First-principles data

[MACE-MPA-0 (machine-learned potential)] Ti4GaN2S (P-6m2) (remark: without LO-TO splitting): highest-frequency Γ mode without LO–TO splitting = 466 cm^-1